At the PBEsol level, titanium iridium oxide (TiIrO4) (Cmmm) shows a mean atomic volume of 10.5 A^3/atom.
According to PBE+D3(BJ), GaAlAs2 (P3m1) has a mean atomic volume of 23.0 A^3/atom.